Calculated properties

Q: What does r2SCAN-D4/SMD//B3LYP-D4 give for the breaking of the Ge-O bond in a cluster model of GeO2, GeCl(OH)2-OGeH3, by aqueous H2O2 along a pathway that preserves the latter's O-O bond (3 extra explicit H2O, [etchant] = 1 M, associative pathway) (remark: this method missed its lab check)?
A: The Gibbs free energy of activation ΔG‡ at 25 °C for the greatest climb from the reactants or any previously reached minimum is 43.1 kJ/mol and the log₁₀(k_TST/s⁻¹) per bond (25 °C, [etchant] = 1 M) is 5.2.

Task: estimate the r2SCAN-D4/SMD//B3LYP-D4 result for the aqueous cleavage of the Si-H bond of Si(GeH3)2(OH)-H (a cluster model of SiGe) by HF2⁻ (3 further explicit waters, etchant at 1 mol/L, associative path) (remark: this method missed its lab check).
Answer: Gibbs free energy of activation ΔG‡ at 25 °C for the greatest climb from the reactants or any previously reached minimum 47.2 kJ/mol and log₁₀(k_TST/s⁻¹) per bond (25 °C, [etchant] = 1 M) 4.5

Task: estimate the LC-ωPBE-D3(BJ)/SMD//B3LYP-D4 result for the aqueous cleavage of the Si-N bond of Si(NH2)2-NH in the ring Si(NH2)2NH(SiH2NH) (a cluster model of silicon nitride) by water (extra explicit H2O: 3, medium: pure water, mechanism: associative) (remark: this method missed its lab check; ωB97M-V's Si-N barriers are far below those from measured etch rates).
Answer: Gibbs free energy of activation ΔG‡ at 25 °C for the greatest climb from the reactants or any previously reached minimum 69.7 kJ/mol and common logarithm of the transition-state theory (TST) rate per bond per second in pure water at 25 °C 0.6

Q: What does ωB97M-V/SMD//B3LYP-D4 give for the aqueous-phase silicon–carbon bond oxidation of Si(OSiH3)3-CH3 (a model cluster for a low-dielectric-constant organosilicate) with H2O2 as the oxidant (+3 explicit H2O, 1 M etchant, 1-step oxidation, alternative to the lowest route found) (remark: this method missed its lab check)?
A: The Gibbs free energy of activation ΔG‡ at 25 °C for the greatest climb from the reactants or any previously reached minimum is 178.1 kJ/mol.

Q: What does ωB97M-V/SMD//B3LYP-D4 give for aqueous-phase ring-opening Si–O cleavage by HF at the SiF2-O linkage of SiF2O(SiH2O) (a cluster model of strained SiO2) (3 extra explicit H2O, [etchant] = 1 M, second alternative to the lowest path found, associative) (remark: this method missed its lab check; rough, as a constrained structure stands in for a saddle)?
A: The Gibbs free energy of activation ΔG‡ at 25 °C for the greatest climb from the reactants or any previously reached minimum is 34.5 kJ/mol.

Q: What does ωB97M-V/SMD//B3LYP-D4 give for the aqueous oxidation of the Si-Si bond of SiH(OH)-Si on an edge of a ten-atom cage cut from silicon and capped with H, as on a (100) face (a cluster model of silicon) by peracetic acid (3 further explicit waters, etchant at 1 mol/L, an alternative to the lowest path found, multistep oxidation) (remark: this method missed its lab check)?
A: The Gibbs free energy of activation ΔG‡ at 25 °C for the greatest climb from the reactants or any previously reached minimum is 93.8 kJ/mol.

Q: What does ωB97M-V/SMD//B3LYP-D4 give for the reaction of the OH⁻ anion with In(OH)2(H2O)–SbH2 (model compound for InSb) that cleaves the In–Sb linkage in water (hydrolysis in 1 M etchant with 3 extra explicit solvent waters) (remark: this method missed its lab check; the metal has fewer neighbors than in many solids, so may react far more easily than its film; the metal may hold too few waters; ωB97M-V's barriers on metals are below measured ones)?
A: The Gibbs free energy of activation ΔG‡ at 25 °C for the greatest climb from the reactants or any previously reached minimum is 124.1 kJ/mol and the log₁₀(k_TST/s⁻¹) per bond (25 °C, [etchant] = 1 M) is -8.9.

Task: estimate the LC-ωPBE-D3(BJ)/SMD//B3LYP-D4 result for Si–O scission (cluster: Si(CH3)(OH)2-OSiH3, model for: low-k OSG, etchant: aq. H2F3⁻) (3 extra explicit H2O, [etchant] = 1 M, associative pathway) (remark: this method missed its lab check).
Answer: Gibbs free energy of activation ΔG‡ at 25 °C for the greatest climb from the reactants or any previously reached minimum 61.2 kJ/mol and log₁₀(k_TST/s⁻¹) per bond (25 °C, [etchant] = 1 M) 2.1

Q: What does r2SCAN-D4/SMD//B3LYP-D4 give for the breaking of the Si-N bond by OH⁻(aq) in SiN_x modeled as the cluster Si(NHSiH3)(OH)2-NHSiH3 (1 M etchant, 3 more waters treated explicitly, associative channel, distinct from the lowest-lying path found) (remark: this method missed its lab check; ωB97M-V's Si-N barriers are far below those from measured etch rates)?
A: The Gibbs free energy of activation ΔG‡ at 25 °C for the greatest climb from the reactants or any previously reached minimum is 64.8 kJ/mol.

Task: estimate the PBE0-D3(BJ)/SMD//B3LYP-D4 result for the reaction in which aqueous F⁻ cleaves the Si-Cl bond of SiCl2(OH)-Cl (3 extra explicit H2O, [etchant] = 1 M, associative pathway) (remark: this method missed its lab check).
Answer: Gibbs free energy of activation ΔG‡ at 25 °C for the greatest climb from the reactants or any previously reached minimum 39.5 kJ/mol and log₁₀(k_TST/s⁻¹) per bond (25 °C, [etchant] = 1 M) 5.9

Task: estimate the ωB97M-V/SMD//B3LYP-D4 result for Si–N bond cleavage by F⁻ in the silicon nitride cluster model Si(NH2)2(OH)-NHSiH3 in aqueous solution (1 M etchant, 3 more waters treated explicitly, associative channel, distinct from the lowest-lying path found) (remark: this method missed its lab check; ωB97M-V's Si-N barriers are far below those from measured etch rates).
Answer: Gibbs free energy of activation ΔG‡ at 25 °C for the greatest climb from the reactants or any previously reached minimum 78.5 kJ/mol

Task: estimate the ωB97M-V/SMD//B3LYP-D4 result for Si–C bond cleavage in the low-k organosilicate cluster model Si(OH)3–CH3 by F⁻ with NH4⁺ in aqueous solution (3 further explicit waters, etchant at 1 mol/L, its parts already together, an alternative to the lowest path found, dissociative path) (remark: this method missed its lab check; rough, as a constrained structure stands in for a saddle).
Answer: Gibbs free energy of activation ΔG‡ at 25 °C for the greatest climb from the reactants or any previously reached minimum 196.9 kJ/mol

Task: estimate the PBE0-D3(BJ)/SMD//B3LYP-D4 result for the reaction of the OH⁻ anion with Si(OH)3–OSi(OH)3 (model compound for SiO2) that cleaves the Si–O linkage in water (1 M etchant, 3 more waters treated explicitly, associative channel, distinct from the lowest-lying path found) (remark: this method missed its lab check).
Answer: Gibbs free energy of activation ΔG‡ at 25 °C for the greatest climb from the reactants or any previously reached minimum 63.6 kJ/mol

Q: What does ωB97M-V/SMD//B3LYP-D4 give for aqueous Ge–Ge bond scission in the Ge model cluster GeH2F–GeH3 by HF (3 extra explicit H2O, [etchant] = 1 M, associative pathway) (remark: this method missed its lab check; ωB97M-V's barriers for Ge and SiGe are far above those from measured etch rates)?
A: The Gibbs free energy of activation ΔG‡ at 25 °C for the greatest climb from the reactants or any previously reached minimum is 138.1 kJ/mol, the log₁₀(k_TST/s⁻¹) per bond (25 °C, [etchant] = 1 M) is -11.4 and the dilute-limit log k at 25 °C (k = second-order Eyring rate constant per bond in M⁻¹ s⁻¹) is -11.4.

Task: estimate the LC-ωPBE-D3(BJ)/SMD//B3LYP-D4 result for oxidation by aqueous H2O2 of the Si–H bond in SiGe modeled as a Si(GeH3)(SiH3)(OH)–H cluster (stepwise oxidation mechanism, 3 additional explicit waters, etchant concentration 1 mol/L) (remark: this method missed its lab check).
Answer: Gibbs free energy of activation ΔG‡ at 25 °C for the greatest climb from the reactants or any previously reached minimum 145.1 kJ/mol and log₁₀(k_TST/s⁻¹) per bond (25 °C, [etchant] = 1 M) -12.6

Task: estimate the PBE0-D3(BJ)/SMD//B3LYP-D4 result for the aqueous cleavage of the Si-N bond of Si(NH2)2(OH)-NHSiH3 (a cluster model of silicon nitride) by OH⁻ with N(CH3)4⁺ (3 further explicit waters, etchant at 1 mol/L, its parts already together, an alternative to the lowest path found, associative path) (remark: this method missed its lab check; ωB97M-V's Si-N barriers are far below those from measured etch rates).
Answer: Gibbs free energy of activation ΔG‡ at 25 °C for the greatest climb from the reactants or any previously reached minimum 67.1 kJ/mol

Q: What does ωB97M-V/SMD//B3LYP-D4 give for the aqueous oxidation of the Ge-Ge bond of GeH2(GeH3)-GeH3 (a cluster model of germanium) by H2O2 with HCl (1 mol dm⁻³ preassociated etchant, 3 further water molecules treated explicitly, oxidation in one elementary step) (remark: this method missed its lab check; probably too high, as this functional overestimates saddles with a long O-O bond; ωB97M-V's barriers for Ge and SiGe are far above those from measured etch rates)?
A: The Gibbs free energy of activation ΔG‡ at 25 °C for the greatest climb from the reactants or any previously reached minimum is 155.0 kJ/mol and the base-10 logarithm of the per-bond Eyring rate in s⁻¹ at 25 °C and a pre-associated etchant concentration of 1 mol L⁻¹ is -14.4.

Task: estimate the PBE0-D3(BJ)/SMD//B3LYP-D4 result for the aqueous cleavage of the B-O bond of B(OH)F-OSi(OH)3 (a cluster model of borosilicate glass) by F⁻ (3 further explicit waters, etchant at 1 mol/L, an alternative to the lowest path found, associative path) (remark: this method missed its lab check).
Answer: Gibbs free energy of activation ΔG‡ at 25 °C for the greatest climb from the reactants or any previously reached minimum 93.3 kJ/mol

Q: What does PBE0-D3(BJ)/SMD//B3LYP-D4 give for aqueous-phase oxidation by the HO2⁻ anion of the Ge–H bond in SiGe modeled as a Ge(SiH3)3–H cluster (concerted oxidation with 3 additional explicit waters, etchant concentration 1 mol L⁻¹) (remark: this method missed its lab check; ωB97M-V's barriers for Ge and SiGe are far above those from measured etch rates)?
A: The Gibbs free energy of activation ΔG‡ at 25 °C for the greatest climb from the reactants or any previously reached minimum is 101.2 kJ/mol and the log₁₀(k_TST/s⁻¹) per bond (25 °C, [etchant] = 1 M) is -4.9.

Q: What does PBE0-D3(BJ)/SMD//B3LYP-D4 give for the oxidative attack of Cl2 on the Si–Si bond of SiH2(SiH3)–SiH3 (a cluster representing silicon) in water (concerted oxidation with 3 additional explicit waters, etchant concentration 1 mol L⁻¹) (remark: this method missed its lab check)?
A: The Gibbs free energy of activation ΔG‡ at 25 °C for the greatest climb from the reactants or any previously reached minimum is 86.0 kJ/mol and the log₁₀(k_TST/s⁻¹) per bond (25 °C, [etchant] = 1 M) is -2.3.

Q: What does r2SCAN-D4/SMD//B3LYP-D4 give for the aqueous cleavage of the Si-H bond of Si(BH3⁻)(SiH3)(OH)-H (a cluster model of silicon with boron) by HF (3 extra explicit H2O, [etchant] = 1 M, associative pathway) (remark: this method missed its lab check)?
A: The Gibbs free energy of activation ΔG‡ at 25 °C for the greatest climb from the reactants or any previously reached minimum is 94.6 kJ/mol and the log₁₀(k_TST/s⁻¹) per bond (25 °C, [etchant] = 1 M) is -3.8.

Q: What does r2SCAN-D4/SMD//B3LYP-D4 give for Ge-Si bond breaking by H2O in the water-solvated GeHF2-SiH3 cluster model of SiGe (+3 explicit H2O, pure H2O, associative, not the lowest path found) (remark: this method missed its lab check; rough, as a constrained structure stands in for a saddle; ωB97M-V's barriers for Ge and SiGe are far above those from measured etch rates)?
A: The Gibbs free energy of activation ΔG‡ at 25 °C for the greatest climb from the reactants or any previously reached minimum is 162.3 kJ/mol.

Task: estimate the r2SCAN-D4/SMD//B3LYP-D4 result for the aqueous oxidation of the Si-H bond of Si(GeH3)(SiH3)2-H (a cluster model of SiGe) by HO2⁻ (3 further explicit waters, etchant at 1 mol/L, an alternative to the lowest path found, one-step oxidation) (remark: this method missed its lab check).
Answer: Gibbs free energy of activation ΔG‡ at 25 °C for the greatest climb from the reactants or any previously reached minimum 47.9 kJ/mol

Task: estimate the ωB97M-V/SMD//B3LYP-D4 result for the Si–Cl bond-breaking reaction of Si(OH)3-Cl with water in the aqueous phase (extra explicit H2O: 3, medium: pure water, mechanism: associative) (remark: this method missed its lab check).
Answer: Gibbs free energy of activation ΔG‡ at 25 °C for the greatest climb from the reactants or any previously reached minimum 39.2 kJ/mol and common logarithm of the transition-state theory (TST) rate per bond per second in pure water at 25 °C 5.9

Task: estimate the PBE0-D3(BJ)/SMD//B3LYP-D4 result for the aqueous cleavage of the Si-N bond of Si(NH2)2(OH)-NHSiH3 (a cluster model of silicon nitride) by acetic acid (3 extra explicit H2O, [etchant] = 1 M, associative pathway) (remark: this method missed its lab check; probably overstates the barrier, as another protonated group would leave first; ωB97M-V's Si-N barriers are far below those from measured etch rates).
Answer: Gibbs free energy of activation ΔG‡ at 25 °C for the greatest climb from the reactants or any previously reached minimum 62.2 kJ/mol and log₁₀(k_TST/s⁻¹) per bond (25 °C, [etchant] = 1 M) 1.9

Task: estimate the ωB97M-V/SMD//B3LYP-D4 result for wet-chemical oxidation by aqueous HO2⁻ of the Ge-H bond in GeH(GeH3)2-H (cluster model for germanium) (concerted oxidation with 2 additional explicit waters, etchant concentration 1 mol L⁻¹) (remark: this method missed its lab check; B3LYP-D4 and ωB97M-V disagree, so the saddle may be misplaced; probably too high, as this functional overestimates saddles with a long O-O bond; ωB97M-V's barriers for Ge and SiGe are far above those from measured etch rates).
Answer: Gibbs free energy of activation ΔG‡ at 25 °C for the greatest climb from the reactants or any previously reached minimum 140.9 kJ/mol, log₁₀(k_TST/s⁻¹) per bond (25 °C, [etchant] = 1 M) -11.9 and dilute-limit log k at 25 °C (k = second-order Eyring rate constant per bond in M⁻¹ s⁻¹) -11.9

Q: What does ωB97M-V/SMD//B3LYP-D4 give for the wet-chemical oxidation of silicon by an aqueous HF/H2O2 mixture as modeled at the Si-Si bond of the SiH(SiH3)2-SiH3 cluster (3 further explicit waters, etchant at 1 mol/L, its parts already together, an alternative to the lowest path found, one-step oxidation) (remark: this method missed its lab check)?
A: The Gibbs free energy of activation ΔG‡ at 25 °C for the greatest climb from the reactants or any previously reached minimum is 130.8 kJ/mol.

Q: What does ωB97M-V/C-PCM//B3LYP-D4 give for Si–O scission in SiO2 by F⁻(aq) with NH4⁺(aq) (cluster model: Si(OSiH3)F2-OSiH3) (1 M pre-complexed etchant, +3 explicit H2O, associative route) (remark: this method missed its lab check)?
A: The Gibbs free energy of activation ΔG‡ at 25 °C for the greatest climb from the reactants or any previously reached minimum is 59.1 kJ/mol and the base-10 logarithm of the per-bond Eyring rate in s⁻¹ at 25 °C and a pre-associated etchant concentration of 1 mol L⁻¹ is 2.4.

Task: estimate the PBE0-D3(BJ)/SMD//B3LYP-D4 result for the aqueous cleavage of the Si-N bond of Si(SiH3)(NH2)2-NHSiH3 (a cluster model of silicon-rich nitride) by water (3 further explicit waters, in pure water, associative path) (remark: this method missed its lab check; ωB97M-V's Si-N barriers are far below those from measured etch rates).
Answer: Gibbs free energy of activation ΔG‡ at 25 °C for the greatest climb from the reactants or any previously reached minimum 67.4 kJ/mol and common logarithm of the transition-state theory (TST) rate per bond per second in pure water at 25 °C 1.0

Q: What does r2SCAN-D4/SMD//B3LYP-D4 give for the aqueous-phase oxidation of GeH3-SnH3 (a cluster representing GeSn) at the Ge-Sn bond by the HO2⁻ ion (concerted oxidation with 3 additional explicit waters, etchant concentration 1 mol L⁻¹) (remark: this method missed its lab check)?
A: The Gibbs free energy of activation ΔG‡ at 25 °C for the greatest climb from the reactants or any previously reached minimum is 65.6 kJ/mol and the log₁₀(k_TST/s⁻¹) per bond (25 °C, [etchant] = 1 M) is 1.3.

Task: estimate the ωB97M-V/C-PCM//B3LYP-D4 result for the aqueous cleavage of the B-O bond of B(OH)2-OSi(OH)3 (a cluster model of borosilicate glass) by water (helped by acetic acid) (1 M etchant, 3 more waters treated explicitly, associative channel, distinct from the lowest-lying path found) (remark: this method missed its lab check).
Answer: Gibbs free energy of activation ΔG‡ at 25 °C for the greatest climb from the reactants or any previously reached minimum 61.1 kJ/mol

Task: estimate the r2SCAN-D4/SMD//B3LYP-D4 result for the aqueous oxidation of the Si-H bond of Si(AsH2)(SiH3)(OH)-H (a cluster model of silicon with arsenic) by HO2⁻ (stepwise oxidation mechanism, 3 additional explicit waters, etchant concentration 1 mol/L) (remark: this method missed its lab check).
Answer: Gibbs free energy of activation ΔG‡ at 25 °C for the greatest climb from the reactants or any previously reached minimum 33.5 kJ/mol and log₁₀(k_TST/s⁻¹) per bond (25 °C, [etchant] = 1 M) 6.9